Compound & Case & Method & Remark & Result \\
\hline
bare (100) face of TiN & Al atom (bonded to 3 C, and to N of the surface) of intact adsorbed AlEt3, areal coverage of 0.86 per square nanometer & r²SCAN ΔSCF on r²SCAN+rVV10 geometries & not checked against measurements & initial-state part of the Al 2p3/2 shift (relative to Al bonded to 3 C in gaseous AlEt3, after adding the adsorbate-free surface's work function) -0.52 eV \\
bare (110) face of RuAl & surface Al atom (bonded to 6 Ru and 2 Al, and to W of the adsorbate; 0.3 Å below the adsorbate-free surface's top heavy atom) beside intact adsorbed WCl5, areal coverage of 1.00 per square nanometer & r²SCAN ΔSCF on r²SCAN+rVV10 geometries & its lab check passed, but had no case like this; at best metastable, as a reacted form is lower & initial-state part of the Al 2p3/2 shift (relative to the substrate's own line) -0.12 eV \\
adsorbate-free Si(100) with buckled Si-Si dimers in a p(2×2) arrangement & Al atom (bonded to H and 2 C, and to 3 Si of the surface) of intact adsorbed AlHMe2, areal coverage of 0.85 per square nanometer & r²SCAN ΔSCF on r²SCAN+rVV10 geometries & not checked against measurements; at best metastable, as a reacted form is lower & initial-state part of the Al 2p3/2 shift (relative to Al bonded to H and 2 C in gaseous AlHMe2) 2.92 eV \\